First-principles data

crystal  space group  case  theory  cell volume per atom [Å^3/atom]
HfZrTi2Pd4Cu4Ga4  I-42m  at 7.5 GPa  PBEsol  14